Relaxed structures from a DFT study of interstitial H at the Σ3 (112)[1-10] symmetric tilt grain boundary in diamond-cubic Si

They can include metastable forms and reference structures, such as a clean host or a free molecule. Learned potentials proposed many of the starting structures, and made any amorphous part.

A periodic cell (HSi224, charge +1), relaxed in r2SCAN:
225
Lattice="11.549 9.4297 0 -3.8497 9.4297 0 0 0 31.8957" pbc="T T T"
Si 0.867 10.247 0.075
Si 8.577 10.24 0.063
Si -2.767 10.253 0.075
Si 4.93 10.253 0.074
Si 2.895 11.466 0.433
Si 10.599 11.466 0.43
Si -0.948 11.705 0.487
Si 6.763 11.698 0.453
Si 0.901 6.319 1.672
Si 4.883 6.324 1.665
Si -2.177 8.621 1.709
Si 0.276 8.617 1.719
Si 5.52 8.618 1.709
Si 7.975 8.621 1.717
Si 4.753 15.754 1.665
Si 8.743 15.757 1.66
Si 6.792 12.624 2.635
Si -0.95 2.995 2.656
Si 2.903 3.186 2.684
Si 2.896 5.585 2.729
Si 2.889 12.436 2.66
Si 6.752 15.021 2.716
Si -0.959 5.376 2.768
Si 2.892 14.812 2.759
Si 4.887 11.76 3.713
Si 1 2.341 3.802
Si 0.945 11.756 3.819
Si 8.653 11.764 3.813
Si -2.798 9.419 3.85
Si 0.875 9.404 3.88
Si 4.901 9.405 3.858
Si 8.585 9.409 3.874
Si 2.892 8.644 4.895
Si 6.757 18.088 4.896
Si -0.962 6.225 4.983
Si 6.725 6.218 4.974
Si 2.891 6.283 4.973
Si 6.772 15.736 4.955
Si -0.98 8.594 5.079
Si 6.73 8.592 5.074
Si 5.126 12.678 5.838
Si 0.943 3.125 6.011
Si 0.861 12.557 6.028
Si 8.682 12.552 6.028
Si 0.97 5.476 6.089
Si 4.799 5.481 6.111
Si 8.66 14.907 6.104
Si 4.839 14.981 6.08
H 3.755 12.065 6.341
Si -0.954 2.34 7.138
Si 2.818 2.316 7.153
Si 2.872 9.328 7.192
Si 10.601 9.409 7.169
Si 6.788 11.735 7.166
Si -1.002 9.384 7.283
Si 6.708 9.375 7.278
Si 2.577 11.648 7.321
Si 0.95 6.23 8.32
Si 4.792 6.247 8.34
Si 0.942 8.573 8.321
Si 8.68 8.612 8.302
Si 4.822 15.691 8.327
Si 8.653 15.675 8.335
Si -2.923 8.594 8.403
Si 4.786 8.598 8.415
Si -0.956 3.121 9.346
Si 2.857 3.123 9.352
Si 2.899 12.581 9.416
Si 6.72 12.561 9.358
Si -0.967 5.484 9.46
Si 2.866 5.487 9.468
Si 6.737 5.518 9.453
Si 6.73 14.923 9.467
Si 0.949 2.268 10.427
Si 0.937 11.73 10.388
Si 4.819 11.688 10.43
Si 8.659 11.735 10.376
Si 0.969 9.387 10.518
Si 8.671 9.395 10.512
Si -2.904 9.366 10.667
Si 4.795 9.36 10.678
Si -0.937 6.294 11.699
Si 2.847 6.294 11.707
Si 6.764 6.299 11.704
Si 6.701 15.728 11.707
Si -0.898 8.658 11.771
Si 2.807 8.656 11.796
Si 6.81 8.661 11.77
Si 10.51 8.662 11.79
Si 0.95 12.625 12.513
Si 8.655 12.626 12.502
Si 0.952 3.004 12.609
Si 4.807 12.436 12.611
Si 0.953 5.363 12.745
Si 4.805 5.514 12.721
Si 4.807 14.795 12.743
Si 8.657 14.944 12.723
Si 2.951 2.429 13.732
Si 2.803 11.859 13.727
Si 6.81 11.862 13.728
Si 10.5 11.861 13.729
Si -0.28 9.571 13.93
Si 2.184 9.572 13.939
Si 7.422 9.573 13.93
Si 9.886 9.573 13.937
Si 0.955 5.283 15.08
Si 4.807 5.435 15.071
Si 4.806 14.712 15.08
Si 8.656 14.866 15.072
Si -1.015 4.035 15.48
Si 2.926 4.035 15.482
Si 2.836 13.464 15.479
Si 6.777 13.464 15.482
Si -0.865 8.614 16.041
Si 2.775 8.61 16.041
Si 6.835 8.614 16.04
Si 10.474 8.611 16.04
Si 8.653 7.16 16.45
Si -2.893 7.396 16.398
Si 4.807 7.396 16.397
Si 0.954 7.16 16.451
Si -1.033 3.11 17.63
Si 2.951 3.111 17.635
Si 2.817 12.539 17.629
Si 6.801 12.541 17.634
Si -0.27 10.245 17.682
Si 2.183 10.246 17.672
Si 7.429 10.245 17.682
Si 9.882 10.246 17.672
Si 0.957 6.25 18.645
Si 4.812 6.437 18.623
Si 4.807 15.68 18.645
Si 8.662 15.866 18.623
Si 0.958 3.852 18.688
Si 4.812 4.057 18.727
Si 4.807 13.282 18.688
Si 8.661 13.487 18.727
Si -0.938 7.097 19.775
Si 2.859 7.096 19.761
Si 6.762 7.097 19.775
Si -0.88 9.453 19.837
Si 2.809 9.451 19.814
Si 6.819 9.453 19.837
Si 10.508 9.451 19.814
Si 6.709 16.526 19.762
Si 0.954 0.796 20.854
Si 0.959 3.152 20.929
Si 4.803 10.225 20.854
Si 0.967 12.637 20.941
Si 4.808 12.582 20.929
Si 8.666 12.637 20.941
Si 0.977 10.268 21.03
Si 8.676 10.268 21.03
Si -0.952 3.963 22.05
Si 2.879 3.96 22.036
Si -0.957 6.317 21.99
Si 2.884 6.311 21.971
Si 6.742 6.317 21.99
Si 6.728 13.389 22.037
Si 6.734 15.741 21.971
Si 2.897 13.393 22.05
Si -2.896 7.091 23.075
Si 0.974 7.108 23.083
Si 4.803 7.091 23.075
Si 8.673 7.108 23.082
Si -2.906 9.451 23.118
Si 4.793 9.451 23.118
Si 0.984 9.467 23.231
Si 8.684 9.467 23.231
Si -0.984 10.253 24.239
Si 6.715 10.253 24.239
Si -0.954 3.185 24.277
Si 2.883 3.173 24.257
Si 2.912 10.265 24.339
Si 10.612 10.266 24.338
Si 2.895 12.614 24.278
Si 6.732 12.602 24.257
Si 0.98 6.309 25.285
Si 4.799 6.303 25.282
Si 4.829 15.739 25.285
Si 8.65 15.734 25.281
Si 0.975 3.945 25.398
Si 4.804 3.937 25.389
Si 4.824 13.374 25.398
Si 8.655 13.367 25.387
Si -0.962 7.122 26.306
Si 6.737 7.121 26.306
Si 2.892 7.161 26.355
Si -0.975 9.463 26.447
Si 6.724 9.462 26.446
Si 6.742 16.593 26.352
Si 2.901 9.492 26.602
Si 10.601 9.494 26.6
Si 0.999 3.136 27.637
Si 0.934 12.563 27.632
Si 4.848 12.565 27.636
Si 8.636 12.564 27.629
Si -2.813 10.203 27.722
Si 0.891 10.2 27.697
Si 4.886 10.202 27.722
Si 8.591 10.2 27.694
Si -0.957 6.238 28.434
Si 6.74 6.235 28.433
Si 2.893 6.427 28.54
Si 6.745 15.86 28.535
Si -0.958 3.919 28.651
Si 2.893 4.067 28.675
Si 2.89 13.346 28.653
Si 6.744 13.501 28.665
Si -2.804 7.003 29.659
Si 0.892 7 29.66
Si 4.894 7 29.66
Si 4.742 16.426 29.655
Si -2.184 9.29 29.865
Si 0.279 9.288 29.857
Si 5.514 9.287 29.864
Si 7.979 9.283 29.851
Si -0.954 3.998 31.001
Si 2.895 4.152 31.012
Si 2.894 13.428 31.003
Si 6.748 13.586 30.999
Si 0.924 5.398 31.414
Si 4.865 5.398 31.411
Si 4.774 14.826 31.41
Si 8.718 14.829 31.408

A periodic cell (HSi224, charge +1), relaxed in r2SCAN:
225
Lattice="11.549 9.4297 0 -3.8497 9.4297 0 0 0 31.8957" pbc="T T T"
Si -2.786 10.25 0.075
Si 0.851 10.246 0.074
Si 8.552 10.248 0.073
Si 4.913 10.253 0.072
Si 2.879 11.465 0.431
Si 10.581 11.465 0.433
Si -0.966 11.701 0.484
Si 6.734 11.703 0.484
Si 0.884 6.32 1.67
Si 4.86 6.328 1.652
Si -2.194 8.617 1.709
Si 0.26 8.618 1.72
Si 5.501 8.619 1.705
Si 7.956 8.619 1.716
Si 4.736 15.752 1.669
Si 8.724 15.752 1.666
Si -0.971 2.995 2.658
Si 2.881 3.183 2.679
Si 2.878 5.581 2.722
Si 2.87 12.426 2.655
Si 6.732 12.613 2.68
Si 2.863 14.806 2.739
Si 6.733 15.01 2.723
Si -0.974 5.374 2.767
Si 0.982 2.338 3.801
Si 4.87 9.418 3.844
Si 0.924 11.766 3.813
Si 4.827 11.772 3.793
Si 8.629 11.767 3.81
Si -2.814 9.414 3.851
Si 0.867 9.41 3.876
Si 8.566 9.412 3.872
Si 6.683 6.24 4.943
Si 2.882 8.639 4.895
Si 10.586 8.646 4.887
Si -0.974 6.226 4.981
Si 2.874 6.282 4.963
Si 6.743 15.722 4.965
Si -0.988 8.595 5.075
Si 6.702 8.61 5.061
Si 0.963 3.12 6.011
Si 0.943 12.544 6.029
Si 8.662 12.539 6.028
Si 4.789 12.551 6.006
Si 4.786 14.899 5.992
Si 0.962 5.472 6.081
Si 4.781 5.468 6.09
Si 8.647 14.89 6.094
Si -0.95 2.34 7.126
Si -0.981 11.755 7.134
Si 2.878 11.771 7.119
Si 6.715 11.788 7.112
Si 2.89 9.411 7.161
Si 10.609 9.406 7.154
Si -0.991 9.394 7.277
Si 6.667 9.433 7.256
Si 4.49 15.819 8.113
Si 0.987 6.262 8.3
Si 4.771 6.255 8.317
Si 0.976 8.611 8.295
Si 8.647 8.696 8.271
Si 8.743 15.684 8.318
Si -2.914 8.602 8.404
Si 4.768 8.607 8.394
H 5.837 15.417 8.849
Si -0.93 3.117 9.335
Si 2.878 3.121 9.338
Si 2.9 12.545 9.328
Si 6.738 12.479 9.351
Si -0.9 5.485 9.461
Si 2.871 5.485 9.463
Si 6.675 5.479 9.472
Si 7.048 14.789 9.657
Si 0.973 2.268 10.42
Si 0.966 11.738 10.369
Si 4.8 11.701 10.428
Si 8.698 11.714 10.381
Si 0.983 9.396 10.504
Si 8.679 9.373 10.517
Si -2.883 9.367 10.666
Si 4.795 9.367 10.661
Si -0.908 6.3 11.7
Si 2.863 6.297 11.701
Si 6.773 6.307 11.705
Si -0.876 8.663 11.766
Si 2.815 8.66 11.789
Si 6.806 8.669 11.767
Si 10.533 8.667 11.788
Si 6.734 15.736 11.792
Si 0.969 12.623 12.496
Si 8.673 12.616 12.505
Si 0.97 3.003 12.604
Si 4.814 12.428 12.612
Si 0.976 5.362 12.748
Si 4.817 5.511 12.722
Si 4.808 14.784 12.748
Si 8.706 14.934 12.753
Si 2.972 2.432 13.725
Si 2.809 11.858 13.729
Si 6.82 11.861 13.727
Si 10.521 11.857 13.731
Si -0.268 9.572 13.929
Si 2.196 9.57 13.937
Si 7.429 9.571 13.93
Si 9.894 9.571 13.937
Si 0.97 5.28 15.083
Si 4.817 5.434 15.072
Si 4.813 14.709 15.086
Si 8.678 14.852 15.097
Si -0.993 4.022 15.49
Si 2.94 4.03 15.482
Si 2.843 13.46 15.482
Si 6.787 13.46 15.483
Si -0.855 8.613 16.039
Si 2.782 8.609 16.041
Si 6.841 8.612 16.04
Si 10.482 8.605 16.041
Si -2.882 7.396 16.403
Si 4.813 7.394 16.398
Si 0.962 7.158 16.452
Si 8.659 7.158 16.452
Si -1.024 3.102 17.639
Si 2.957 3.109 17.635
Si 2.821 12.537 17.632
Si 6.806 12.537 17.636
Si -0.265 10.243 17.683
Si 2.188 10.244 17.674
Si 7.434 10.242 17.683
Si 9.887 10.241 17.674
Si 0.961 6.248 18.647
Si 4.815 6.435 18.624
Si 4.81 15.677 18.647
Si 8.666 15.864 18.627
Si 0.965 3.85 18.692
Si 4.816 4.055 18.729
Si 4.811 13.279 18.69
Si 8.666 13.483 18.729
Si -0.934 7.095 19.778
Si 2.862 7.094 19.764
Si 6.764 7.095 19.777
Si 2.81 9.449 19.816
Si 10.51 9.447 19.817
Si -0.879 9.451 19.838
Si 6.82 9.45 19.838
Si 6.711 16.522 19.764
Si 0.955 0.793 20.856
Si 0.961 3.15 20.933
Si 4.804 10.223 20.856
Si 0.967 12.636 20.944
Si 4.809 12.58 20.931
Si 8.666 12.635 20.944
Si 0.978 10.266 21.032
Si 8.677 10.265 21.031
Si 2.879 3.958 22.04
Si -0.959 6.315 21.993
Si 2.883 6.309 21.973
Si 6.741 6.315 21.992
Si 6.728 13.387 22.039
Si 6.732 15.738 21.974
Si -0.953 3.961 22.052
Si 2.897 13.391 22.053
Si 0.971 7.106 23.084
Si 4.801 7.09 23.078
Si 8.671 7.106 23.084
Si -2.909 9.45 23.121
Si 4.79 9.45 23.12
Si 8.651 16.519 23.078
Si 0.981 9.465 23.233
Si 8.681 9.465 23.232
Si -0.987 10.252 24.241
Si 6.712 10.252 24.241
Si -0.959 3.183 24.28
Si 2.879 3.171 24.26
Si 2.908 10.264 24.341
Si 10.607 10.264 24.341
Si 2.891 12.613 24.28
Si 6.728 12.601 24.259
Si 0.973 6.307 25.287
Si 4.793 6.302 25.284
Si 4.824 15.737 25.287
Si 8.643 15.732 25.284
Si 0.969 3.943 25.4
Si 4.799 3.936 25.391
Si 4.819 13.373 25.4
Si 8.649 13.366 25.391
Si -0.969 7.12 26.308
Si 6.731 7.12 26.307
Si 2.885 7.16 26.355
Si -0.983 9.462 26.449
Si 6.717 9.462 26.448
Si 6.735 16.59 26.357
Si 2.893 9.491 26.604
Si 10.592 9.491 26.604
Si 0.989 3.134 27.639
Si 0.925 12.563 27.634
Si 4.84 12.564 27.639
Si 8.625 12.563 27.633
Si -2.822 10.2 27.723
Si 0.883 10.199 27.699
Si 4.878 10.201 27.722
Si 8.582 10.2 27.699
Si -0.968 6.236 28.435
Si 6.732 6.236 28.434
Si 2.882 6.426 28.539
Si 6.733 15.856 28.541
Si -0.969 3.916 28.654
Si 2.882 4.066 28.674
Si 2.882 13.347 28.653
Si 6.733 13.496 28.675
Si -2.815 7 29.661
Si 0.88 6.998 29.66
Si 4.883 7.001 29.656
Si 4.731 16.429 29.66
Si -2.197 9.287 29.867
Si 0.266 9.287 29.858
Si 5.502 9.287 29.865
Si 7.965 9.288 29.858
Si -0.969 3.996 31.003
Si 2.879 4.149 31.01
Si 2.881 13.428 31.003
Si 6.732 13.581 31.011
Si 0.909 5.396 31.413
Si 4.849 5.396 31.404
Si 4.761 14.827 31.413
Si 8.703 14.826 31.412

A periodic cell (HSi224, charge +1), relaxed in r2SCAN:
225
Lattice="11.549 9.4297 0 -3.8497 9.4297 0 0 0 31.8957" pbc="T T T"
Si 0.866 10.246 0.073
Si 4.926 10.25 0.075
Si 8.565 10.246 0.071
Si -2.771 10.251 0.074
Si 2.893 11.465 0.434
Si 10.594 11.464 0.432
Si -0.951 11.702 0.484
Si 6.747 11.7 0.483
Si 0.904 6.321 1.67
Si 4.887 6.322 1.666
Si -2.175 8.619 1.706
Si 0.279 8.618 1.719
Si 5.52 8.616 1.708
Si 7.974 8.618 1.717
Si 4.749 15.751 1.67
Si 8.748 15.754 1.653
Si -0.956 2.996 2.656
Si 2.898 3.184 2.679
Si 2.898 5.582 2.726
Si 2.89 12.423 2.66
Si 6.749 12.612 2.678
Si 6.756 15.011 2.699
Si -0.956 5.375 2.763
Si 2.89 14.803 2.766
Si 0.998 2.342 3.798
Si -2.793 9.418 3.846
Si 0.941 11.764 3.813
Si 4.846 11.767 3.796
Si 8.644 11.769 3.811
Si 0.886 9.409 3.877
Si 4.897 9.412 3.85
Si 8.588 9.414 3.87
Si 2.905 8.643 4.897
Si 6.782 15.721 4.932
Si 6.76 18.08 4.883
Si -0.955 6.227 4.976
Si 6.73 6.235 4.98
Si 2.901 6.287 4.968
Si -0.97 8.596 5.073
Si 6.732 8.601 5.065
Si 0.982 3.136 6.004
Si 0.955 12.539 6.03
Si 4.83 12.536 6.012
Si 8.666 12.544 6.027
Si 4.852 14.888 5.997
Si 0.982 5.483 6.079
Si 4.807 5.461 6.096
Si 8.666 14.898 6.09
Si -0.934 2.374 7.117
Si 10.656 9.451 7.14
Si 6.739 11.749 7.128
Si -0.973 11.757 7.132
Si 2.897 11.774 7.111
Si 2.916 9.41 7.165
Si -0.972 9.397 7.274
Si 6.72 9.385 7.268
Si 5.139 15.812 8.119
Si 0.946 6.265 8.3
Si 4.712 6.253 8.321
Si 0.991 8.614 8.295
Si 8.731 8.697 8.27
Si 8.68 15.684 8.317
Si -2.896 8.606 8.393
Si 4.795 8.603 8.404
H 3.746 15.494 8.815
Si -0.949 3.129 9.335
Si 2.858 3.117 9.338
Si 2.888 12.486 9.343
Si 6.722 12.535 9.333
Si -0.953 5.495 9.453
Si 2.819 5.48 9.473
Si 6.789 14.897 9.487
Si 6.43 5.369 9.642
Si 0.952 2.269 10.419
Si 0.934 11.721 10.381
Si 4.816 11.7 10.43
Si 8.665 11.74 10.367
Si 0.968 9.381 10.51
Si 8.687 9.395 10.511
Si -2.896 9.368 10.66
Si 4.793 9.367 10.666
Si -0.942 6.295 11.696
Si 2.833 6.301 11.708
Si 6.697 15.736 11.714
Si 6.742 6.313 11.781
Si -0.895 8.657 11.768
Si 2.807 8.663 11.793
Si 6.807 8.676 11.757
Si 10.521 8.667 11.791
Si 0.952 12.621 12.505
Si 8.656 12.622 12.497
Si 0.955 3.005 12.603
Si 4.803 12.428 12.614
Si 0.945 5.363 12.748
Si 4.811 14.784 12.75
Si 8.655 14.94 12.722
Si 4.772 5.508 12.753
Si 2.953 2.429 13.729
Si 2.799 11.86 13.73
Si 6.811 11.861 13.726
Si 10.503 11.863 13.725
Si -0.28 9.569 13.928
Si 2.184 9.571 13.94
Si 7.426 9.572 13.927
Si 9.89 9.574 13.937
Si 0.951 5.28 15.084
Si 4.794 5.425 15.097
Si 4.806 14.708 15.086
Si 8.654 14.863 15.072
Si -1.018 4.031 15.481
Si 2.916 4.023 15.49
Si 2.833 13.461 15.483
Si 6.778 13.459 15.483
Si -0.866 8.612 16.04
Si 2.772 8.609 16.043
Si 6.834 8.61 16.037
Si 10.475 8.61 16.041
Si -2.893 7.394 16.398
Si 4.804 7.397 16.403
Si 0.952 7.157 16.453
Si 8.654 7.159 16.451
Si -1.036 3.107 17.631
Si 2.945 3.104 17.643
Si 2.814 12.536 17.633
Si 6.799 12.537 17.636
Si -0.273 10.24 17.685
Si 2.18 10.243 17.675
Si 7.428 10.241 17.681
Si 9.881 10.243 17.674
Si 0.955 6.247 18.648
Si 4.81 6.434 18.628
Si 4.805 15.677 18.646
Si 8.66 15.863 18.624
Si 0.953 3.849 18.692
Si 4.808 4.054 18.73
Si 4.805 13.279 18.69
Si 8.659 13.484 18.729
Si -0.94 7.093 19.778
Si 2.856 7.094 19.765
Si 6.76 7.094 19.778
Si -0.883 9.448 19.841
Si 2.806 9.448 19.816
Si 6.816 9.449 19.837
Si 10.506 9.448 19.815
Si 6.707 16.523 19.764
Si 0.951 0.793 20.856
Si 0.955 3.149 20.933
Si 4.801 10.223 20.855
Si 0.964 12.634 20.944
Si 4.806 12.579 20.931
Si 8.663 12.634 20.944
Si 0.974 10.265 21.033
Si 8.674 10.265 21.031
Si 2.876 3.957 22.039
Si -0.96 6.313 21.994
Si 2.881 6.308 21.974
Si 6.74 6.314 21.993
Si 6.726 13.386 22.039
Si 6.731 15.738 21.973
Si -0.956 3.96 22.055
Si 2.895 13.389 22.053
Si 0.971 7.105 23.085
Si 4.801 7.088 23.078
Si 8.67 7.105 23.085
Si -2.909 9.448 23.121
Si 4.79 9.448 23.12
Si 8.65 16.518 23.078
Si 0.981 9.464 23.233
Si 8.68 9.464 23.232
Si -0.987 10.25 24.241
Si 6.713 10.25 24.241
Si -0.958 3.181 24.282
Si 2.88 3.169 24.259
Si 2.909 10.262 24.341
Si 10.608 10.262 24.341
Si 2.892 12.611 24.281
Si 6.73 12.599 24.26
Si 0.978 6.305 25.287
Si 4.796 6.301 25.284
Si 4.826 15.735 25.288
Si 8.646 15.73 25.285
Si 0.972 3.941 25.4
Si 4.802 3.934 25.391
Si 4.821 13.371 25.401
Si 8.651 13.364 25.392
Si -0.964 7.118 26.307
Si 6.734 7.118 26.308
Si 2.889 7.159 26.357
Si -0.978 9.46 26.448
Si 6.721 9.46 26.449
Si 6.738 16.588 26.356
Si 2.898 9.489 26.604
Si 10.597 9.489 26.604
Si 0.997 3.132 27.639
Si 0.932 12.561 27.633
Si 4.846 12.562 27.64
Si 8.631 12.561 27.634
Si -2.816 10.199 27.723
Si 0.888 10.197 27.698
Si 4.883 10.199 27.724
Si 8.587 10.197 27.698
Si -0.96 6.234 28.434
Si 6.738 6.234 28.436
Si 2.891 6.424 28.541
Si 6.74 15.854 28.54
Si -0.96 3.915 28.652
Si 2.891 4.065 28.675
Si 2.888 13.344 28.654
Si 6.74 13.494 28.676
Si -2.807 6.999 29.658
Si 0.889 6.997 29.659
Si 4.892 6.999 29.662
Si 4.738 16.427 29.66
Si -2.188 9.286 29.866
Si 0.276 9.285 29.858
Si 5.51 9.285 29.867
Si 7.974 9.285 29.857
Si -0.955 3.994 31.001
Si 2.893 4.15 31.011
Si 2.892 13.425 31.003
Si 6.742 13.58 31.012
Si 0.922 5.396 31.413
Si 4.864 5.395 31.413
Si 4.77 14.825 31.413
Si 8.717 14.823 31.405

A periodic cell (HSi224, charge +1), relaxed in r2SCAN:
225
Lattice="11.549 9.4297 0 -3.8497 9.4297 0 0 0 31.8957" pbc="T T T"
Si -2.778 10.244 0.074
Si 0.856 10.238 0.071
Si 4.921 10.241 0.07
Si 8.563 10.239 0.066
Si 2.884 11.454 0.423
Si 10.589 11.46 0.432
Si -0.959 11.696 0.485
Si 6.744 11.691 0.473
Si 4.868 6.31 1.645
Si 8.747 15.747 1.648
Si 0.895 6.314 1.673
Si -2.185 8.614 1.709
Si 0.269 8.612 1.721
Si 5.515 8.597 1.694
Si 7.968 8.611 1.711
Si 4.746 15.746 1.659
Si 2.875 12.41 2.648
Si -0.962 2.99 2.657
Si 2.888 3.176 2.681
Si 2.888 5.574 2.73
Si 6.746 12.599 2.667
Si 2.877 14.793 2.732
Si 6.753 15 2.685
Si -0.964 5.37 2.771
Si 0.988 2.336 3.805
Si 4.883 9.378 3.835
Si 4.838 11.723 3.751
Si 0.931 11.759 3.815
Si 8.638 11.764 3.811
Si -2.804 9.41 3.854
Si 0.875 9.403 3.879
Si 8.577 9.409 3.866
Si 6.668 6.243 4.94
Si 2.89 8.635 4.903
Si 10.592 8.651 4.892
Si 6.8 15.724 4.918
Si -0.966 6.224 4.987
Si 2.884 6.278 4.974
Si -0.979 8.593 5.081
Si 6.724 8.609 5.071
Si 4.819 14.778 5.718
Si 0.967 3.121 6.015
Si 0.948 12.538 6.032
Si 4.81 12.458 5.968
Si 8.663 12.538 6.03
Si 0.968 5.473 6.091
Si 4.788 5.459 6.112
Si 8.659 14.89 6.111
Si -0.95 2.347 7.129
Si -0.978 11.757 7.139
Si 2.883 11.778 7.128
Si 6.734 11.767 7.133
Si 2.902 9.413 7.17
Si 10.626 9.415 7.163
Si -0.981 9.398 7.281
Si 6.694 9.402 7.279
H 4.87 15.062 7.284
Si 0.968 6.265 8.311
Si 4.794 6.263 8.335
Si 0.983 8.615 8.3
Si 8.684 8.693 8.301
Si 8.661 15.691 8.335
Si -2.904 8.608 8.404
Si 4.778 8.61 8.406
Si 4.815 15.827 8.679
Si -0.945 3.135 9.338
Si 2.871 3.13 9.342
Si 2.908 12.557 9.343
Si 6.709 12.555 9.348
Si -0.95 5.502 9.452
Si 2.871 5.494 9.464
Si 6.683 5.492 9.524
Si 6.787 14.918 9.54
Si 0.961 2.281 10.42
Si 4.807 11.708 10.431
Si 0.961 11.75 10.369
Si 8.664 11.769 10.375
Si 0.979 9.407 10.507
Si 8.675 9.428 10.535
Si -2.894 9.38 10.668
Si 4.796 9.376 10.671
Si -0.928 6.309 11.696
Si 2.851 6.306 11.704
Si 6.751 6.316 11.753
Si -0.884 8.673 11.764
Si 2.81 8.67 11.792
Si 6.805 8.68 11.776
Si 10.521 8.682 11.799
Si 6.719 15.747 11.764
Si 0.962 12.634 12.5
Si 8.659 12.643 12.508
Si 0.96 3.014 12.605
Si 4.808 12.446 12.614
Si 0.96 5.373 12.743
Si 4.793 5.521 12.746
Si 4.809 14.804 12.762
Si 8.681 14.959 12.751
Si 2.962 2.44 13.724
Si 2.804 11.87 13.73
Si 6.813 11.877 13.731
Si 10.508 11.874 13.729
Si -0.275 9.58 13.928
Si 2.19 9.581 13.938
Si 7.424 9.588 13.936
Si 9.889 9.589 13.944
Si 0.96 5.29 15.081
Si 4.803 5.438 15.089
Si 4.807 14.716 15.095
Si 8.666 14.871 15.093
Si -1.006 4.039 15.488
Si 2.926 4.035 15.486
Si 2.835 13.468 15.486
Si 6.782 13.472 15.489
Si -0.861 8.621 16.04
Si 2.776 8.618 16.043
Si 6.835 8.621 16.043
Si 10.477 8.617 16.044
Si -2.888 7.407 16.407
Si 4.807 7.404 16.404
Si 0.956 7.166 16.452
Si 8.655 7.169 16.455
Si -1.031 3.112 17.635
Si 2.95 3.113 17.638
Si 2.817 12.542 17.634
Si 6.802 12.544 17.639
Si -0.269 10.248 17.685
Si 7.429 10.249 17.686
Si 2.183 10.25 17.676
Si 9.882 10.25 17.677
Si 0.957 6.253 18.646
Si 4.812 6.441 18.628
Si 4.806 15.684 18.649
Si 8.662 15.871 18.629
Si 0.958 3.855 18.692
Si 4.811 4.061 18.73
Si 4.807 13.286 18.691
Si 8.662 13.491 18.73
Si -0.937 7.1 19.779
Si 2.858 7.099 19.764
Si 6.761 7.1 19.779
Si -0.881 9.454 19.839
Si 2.807 9.453 19.816
Si 6.817 9.455 19.84
Si 10.507 9.453 19.817
Si 6.708 16.528 19.766
Si 0.953 0.797 20.856
Si 0.958 3.153 20.932
Si 4.801 10.227 20.856
Si 0.965 12.639 20.943
Si 4.807 12.583 20.931
Si 8.665 12.639 20.943
Si 0.975 10.27 21.032
Si 8.675 10.27 21.032
Si 2.877 3.96 22.039
Si -0.959 6.317 21.992
Si 2.881 6.311 21.972
Si 6.739 6.317 21.993
Si 6.726 13.39 22.038
Si 6.731 15.741 21.973
Si -0.954 3.963 22.052
Si 2.895 13.393 22.052
Si 0.971 7.107 23.084
Si 4.8 7.091 23.077
Si 8.67 7.107 23.084
Si -2.909 9.45 23.119
Si 4.79 9.451 23.119
Si 8.651 16.52 23.077
Si 0.981 9.466 23.232
Si 8.68 9.466 23.232
Si -0.987 10.252 24.24
Si 6.712 10.252 24.239
Si -0.958 3.183 24.278
Si 2.879 3.171 24.257
Si 2.908 10.264 24.34
Si 10.608 10.264 24.339
Si 2.891 12.612 24.279
Si 6.729 12.6 24.257
Si 0.976 6.306 25.285
Si 4.794 6.301 25.282
Si 4.825 15.735 25.285
Si 8.645 15.73 25.282
Si 0.97 3.942 25.397
Si 4.8 3.934 25.389
Si 4.82 13.371 25.397
Si 8.65 13.364 25.389
Si -0.966 7.118 26.306
Si 6.733 7.118 26.304
Si 2.887 7.158 26.355
Si -0.981 9.459 26.447
Si 6.719 9.459 26.446
Si 6.737 16.588 26.353
Si 2.895 9.489 26.602
Si 10.595 9.489 26.601
Si 0.993 3.129 27.634
Si 0.927 12.559 27.63
Si 4.844 12.559 27.635
Si 8.629 12.559 27.63
Si -2.819 10.197 27.721
Si 0.885 10.195 27.697
Si 4.88 10.197 27.72
Si 8.585 10.195 27.695
Si -0.962 6.231 28.432
Si 6.735 6.23 28.43
Si 2.885 6.421 28.537
Si 6.737 15.851 28.535
Si -0.963 3.912 28.649
Si 2.885 13.341 28.647
Si 2.885 4.061 28.671
Si 6.738 13.492 28.669
Si -2.81 6.995 29.655
Si 0.885 6.993 29.66
Si 4.888 6.993 29.655
Si 4.735 16.422 29.654
Si -2.193 9.282 29.864
Si 0.27 9.281 29.855
Si 5.508 9.279 29.861
Si 7.971 9.28 29.852
Si -0.958 3.989 30.998
Si 2.883 4.14 31.006
Si 2.887 13.417 30.995
Si 6.74 13.573 31.005
Si 0.916 5.392 31.415
Si 4.855 5.382 31.397
Si 4.766 14.817 31.404
Si 8.713 14.817 31.4
